First-principles data

Task: estimate the r²SCAN result for O1 Y3 Zr1 in Pm$\bar{3}$m.
Answer: volume 22.7 Å^3/atom